First-principles data

## β-Si3N4 (space group P6_3/m, hexagonal), pair made of oxygen at the nitrogen position and boron at the silicon position, charge -1, spin 1/2, on the N site with 3 Si at a mean 1.74 Å, about C1 symmetry, nucleus: Si with 4 N at 1.72 to 1.76 Å, 3.1 Å from the atom with the most spin
r²SCAN on HSE06 geometries results
remark: this charge is never the stable one
atomic spin population (Voronoi partitioning): 0.026 electrons

## the gas-phase protolysis SnCl4 + N2H4 → Sn(NH2NH)Cl3 + HCl
r²SCAN-D4//ωB97X-D3(BJ) results
enthalpy change from reactants to products at 298 K: 63.4 kJ/mol

## a-InGaZnO4, O atom (bonded to 1 Ga and 2 Zn; 2.86 Å from the defect) at an O vacancy holding two H (charge +2; as one H on metal and a hydroxyl; the missing O was bonded to 3 In and 1 Zn; nearest metals Zn at 1.7 Å, In at 2.2 Å, In at 2.3 Å, In at 2.5 Å and Zn at 3.0 Å)
DFT (r2SCAN) results
remark: such values missed their lab check; a learned potential made the glass
¹⁷O quadrupolar coupling constant C_Q: 3.44 MHz
electric field gradient asymmetry parameter: 0.18

## amorphous Os2Al3 (a-Os2Al3), simulated melt quench, clamped nuclei
PBEsol + Kubo-Greenwood results
remark: the same calculation in r2SCAN missed its lab check on glasses; the true value may be far higher, owing to localization; a learned potential made the glass
residual resistivity: 294 micro-ohm cm

## amorphous gallium zinc oxide with an atomic Ga:Zn ratio of 1:1, O atom (bonded to 1 Ga and 3 Zn; 3.93 Å from the defect) at interstitial H (charge -1; as a hydroxyl; nearest metals Ga at 2.4 Å, Ga at 2.5 Å, Zn at 2.5 Å, Ga at 2.7 Å and Ga at 2.9 Å)
DFT (r2SCAN) results
remark: not checked against measurements; a learned potential made the glass; metals trap two of the electrons, and in HSE06 such forms are almost never as stable as charge +1; includes a lasting rearrangement of the glass; without the cell's charged background, about 0.2 eV higher per unit of positive charge; with the core hole its sign may differ
initial-state O 1s core-level binding energy shift relative to the O average in the defect-free film: -0.21 eV
initial-state O 1s core-level binding energy shift relative to the same atom in the defect-free structure: 0.03 eV

## rutile SnO2 (space group P42/mnm), interstitial K
DFT (r2SCAN) results
shortest K–O bond length, q = +1: 2.25 angstrom

## (111) surface of iridium with 25% of its fcc hollows occupied by oxygen in a 2×2 superstructure, C atom (bonded to 3 H and Si; one of 3 alike) of intact adsorbed SiMe3(OMe), θ = 0.98 nm⁻²
r²SCAN on r²SCAN+rVV10 geometries results
remark: a bond of the surface opens; the hole is probably overscreened in this small cell
final-state partial charge on C from Bader analysis, including the charge of the core hole: -1.38 e
adsorbate's uptake of Bader electrons in response to core ionisation (overstates the charge transfer): 0.36

## monoclinic HfO2, iron at the hafnium position, most stable geometry for each charge state
DFT (r2SCAN) results
remark: not checked against measurements
charge-state -1 relaxation volume, Fermi level pinned to the valence band edge: -1.1 Å3
ΔV_rel (q = -1, EF = EC): -2.0 Å3

## wet-chemical oxidation by aqueous HO2⁻ of the Si-H bond in Si(OH)2F-H, 3 additional explicit water molecules, 1 M etchant, stepwise oxidation
DLPNO-CCSD(T)/CBS//B3LYP-D4 plus ωB97M-V/SMD solvation results
remark: this method missed its lab check; the change with temperature is unreliable
log10 of the Eyring rate constant per bond (s⁻¹) at 80 °C and 1 M etchant: 4.0

## H2O2 on 1 ML CH3-capped Si(111) (one CH3 atop each top Si), coverage 0.87 per nm², reacted: split into OH2 (unbound) and O (on Si), 1 O-O and 1 O-H bonds opened and 1 O-H bond formed
ωB97M-V//r²SCAN+rVV10 results
remark: not checked against measurements; other products may be lower
E_ads for reactive adsorption from the gas phase (negative if exothermic): -4.56 eV

## Mo(110) with a terrace Cl density of 5.4 per nm², etch step *MoCl4 + *Cl → MoCl5(g) (the Mo is an adatom, and takes Cl from the terrace), simulation cell with a 1.12 nm² cross-section parallel to the surface
r²SCAN+rVV10 results
remark: not checked against measurements; the open-shell product is less sure
ΔE_rxn including desorption of the products: 6.40 eV
desorption energy (E_des) of the gas-phase product: 6.12 eV
product desorption energy from the most stable adsorption geometry found: 6.55 eV

## cleavage of the Fe(CO)2(OH2)–CO bond in gas-phase Fe(CO)3(OH2)
ωB97M-V//ωB97X-D3(BJ) results
remark: not checked against measurements; spin-contaminated
energy required to break the bond at T = 0 K: 1.30 eV

## an isolated pair of neutral Ni and Tc atoms, lowest electronic state found, relative to the separate atoms
scalar-relativistic r²SCAN results
remark: not checked against measurements; r2SCAN's free Tc atom has a configuration that isn't the lowest in CCSD(T)
interatomic potential at 1.5 Å: 6.742 eV
interatomic potential at 1.6 Å: 2.718 eV
interatomic potential at 1.8 Å: -1.276 eV
interatomic potential at 2 Å: -2.530 eV

## bare Ru(0001) versus methylated amorphous SiO2 (a model of SiOCH), with 2.8 Si-CH3 and 1.4 OH per nm², initial uptake of tricarbonyl(trimethylenemethane)ruthenium after the inhibitor benzenethiol (100 Pa; a full layer wherever it stays), precursor at 10 Pa
transition-state theory on r²SCAN+rVV10 (no better than guessing on published processes) results
remark: this method missed its lab check on sticking probabilities; first steps on ideal surfaces, not a film's selectivity; one patch of a glass that a learned potential made; the slab may have a lower form; this approach missed its lab check on selectivity; uptake on Ru(0001) is rough; uptake on SiOCH may be too low
lg of the substrate-to-substrate uptake rate ratio, Ru(0001) divided by SiOCH, T = 150 °C: -1.7

## gaseous FeI(CO)4⁺, singlet, cation of: tetracarbonyliodoiron
ωB97X-D3(BJ) results
Hirshfeld charge on Fe: 0.11 e
Hirshfeld charge on I: 0.10 e
lowest Hirshfeld charge on any carbonyl ligand: 0.19 e
highest Hirshfeld charge on any carbonyl ligand: 0.21 e

## the reaction Al(CH3CH(CH2)CH3)3* → Al(CH3CH(CH2)CH3)2* + CH3CH(CH2)CH3* on Al-terminated θ-CuAl2(001) precovered with 15.9 Al per nm², 1.83 nm² cell
RPBE//rev-vdW-DF2 results
remark: the surface itself rearranges; a bond is so stretched that an adsorbate may be little more than its pieces; an adsorbed state may be short-lived; no saddle was found on the path; the reactant is unbound in this method, so this means little; the top lies below the separated reactants or products
ΔE_max of the proposed path vs. adsorbed reactant: -0.05 eV

## theta-Al2O3, pair made of the hydrogen interstitial and the hydrogen interstitial, charge 0, Cs symmetry, local vibrational mode: the 2nd highest of 5, mainly a rattling of the whole H2 molecule
RPBE at r²SCAN's lattice results
harmonic wavenumber: 1280 cm-1

## an isolated pair of neutral N and Cr atoms, lowest electronic state found, the interaction energy over the bare nuclei's repulsion
scalar-relativistic r²SCAN results
remark: not checked against measurements
screening function at r = 0.1 Å: 0.498
screening function at r = 0.125 Å: 0.434
screening function at r = 0.15 Å: 0.381
screening function at r = 0.2 Å: 0.293
screening function at r = 0.25 Å: 0.226
screening function at r = 0.3 Å: 0.179

## amorphous In-Ga-Zn oxide (In:Ga:Zn = 2:1:1), Zn atom (bonded to 4 O at 1.87 to 2.12 Å), defect-free, quenched sample 7
DFT (r2SCAN) results
remark: such values missed their lab check; a learned potential made the glass
electric quadrupole interaction constant C_Q(⁶⁷Zn): -32.2 MHz
electric field gradient asymmetry parameter: 0.66

## an isolated pair of neutral Ti and As atoms, lowest electronic state found, relative to the separate atoms
scalar-relativistic CCSD(T) results
remark: not checked against measurements
interatomic potential at 0.6 Å: 687.5 eV
interatomic potential at 0.7 Å: 415.6 eV
interatomic potential at 0.8 Å: 264.8 eV
interatomic potential at 0.9 Å: 170.5 eV
interatomic potential at 1 Å: 109.3 eV
interatomic potential at 1.1 Å: 69.61 eV

## the aqueous equilibrium [AuCl2(H2O)2]⁺ + Cl⁻ ⇌ [AuCl3(H2O)] + H2O
DLPNO-CCSD(T)/CBS//B3LYP-D4 plus ωB97M-V/SMD solvation with no outer waters results
remark: the same calculation in ωB97M-V/SMD missed its lab check; the method's mean absolute error on like measurements is 9.5 log units
lg K for complex formation at 25 °C: 20.6

## dissociation of adsorbed SiCl3 into SiCl2* and Cl* on Si-terminated C54 TiSi2(111)
r²SCAN+rVV10//rev-vdW-DF2 results
remark: not checked against measurements
ΔE_rxn (species adsorbed separately): 0.09 eV

## Zn and Hf co-doped wurtzite GaN (25% and 25% of cation sites, respectively), zero stress, single Ga24Zn12Hf12N48 SQS, monodomain state
DFT (r2SCAN) results
remark: not checked against measurements
e33: 2.29 C/m2
e31: -0.45 C/m2
e15: -0.24 C/m2
effective thin-film piezoelectric coefficient e31,f: -1.75 C/m2

## α-cristobalite SiO2(101) with 4.9 single silanols per nm², etch step (*CH2)2(*O)SiF + CH3F(g) → (*CH2)(*O)SiF2 + *CH2(CH3) (CH3F breaking the Si-C back bond; CH2 in place of two of the site's O neighbours), 1.63 nm² cell
r²SCAN+rVV10 results
silicon-fluorine distance in the transition-state geometry, for the bond that forms: 1.77 angstrom
C-C distance at the transition state (a bond that the reaction forms): 2.54 Å
F-C separation at the saddle point (bond broken in the reaction): 2.24 angstrom
Si-C separation at the saddle point (bond broken in the reaction): 1.89 angstrom
minimum possible magnitude of the TS imaginary frequency: 370 cm-1